Computed values

| crystal | space group | case | functional | result |
|---|---|---|---|---|
| A15 V3Sb | Pm-3n | - | PBEsol+DMFT | largest lasting moment of a d shell in the paramagnet 0.167 μB; largest instantaneous moment of a d shell 1.909 μB |
| tetragonal Nb₄CoAs | P4/mcc | V_Co⁰ center, 24-site supercell | PBEsol+DMFT | largest lasting moment of a d shell in the paramagnet 0.115 μB; largest instantaneous moment of a d shell 1.748 μB |
| tetragonal Ir₅Pd | P4/mmm | - | PBEsol+DMFT | largest lasting moment of a d shell in the paramagnet 0.043 μB; largest instantaneous moment of a d shell 0.795 μB; mass enhancement of the quasiparticles 1.014 |
| trigonal NaNiO₆I | P312 | - | PBEsol+DMFT | largest lasting moment of a d shell in the paramagnet 0.014 μB; largest instantaneous moment of a d shell 1.178 μB |